Calculated properties

Task: estimate the r2SCAN on r2SCAN+rVV10 geometries result for intact adsorbed SiH3Cl on a-HfO₂ (6.7 OH/nm²) (coverage = 0.84/nm2) (remark: one small patch, and a learned potential made the glass; at best metastable, as a reacted form is lower).
Answer: ΔE_vac (adsorbate-covered minus adsorbate-free surface) 0.94 eV

Q: What does r2SCAN on r2SCAN+rVV10 geometries give for the adsorbed product of the step TiCl3* → TiCl2* + Cl* (earlier: TiCl4 dissociates at its bond to Cl) on pristine (1̄11) facet of m-ZrO₂ (coverage = 0.75/nm2) (remark: the product may have lower forms)?
A: The ΔE_vac (adsorbate-covered minus adsorbate-free surface) is 0.75 eV.